TM gives Ti_Mo in β-MoB2 [#166] (on 1 of 8 sublattice sites) a near-Fermi-level density of states (DOS, window half-width ≈ 0.4 eV) of 0.287 states/eV per atom.